Crystal & Symmetry & Method & net magnetic moment μ [μB per atom] \\
\hline
ScFe$_6$Co$_6$ & Immm, No. 71 & r²SCAN & 2.02 \\
hexagonal antiperovskite Ba$_3$SbN & - & r2SCANh & 0.00 \\
ReS2Br8 & C2/m & r2SCAN+rVV10 & 0.00 \\
AlOF & Pnma, No. 62 & r²SCAN & 0.00 \\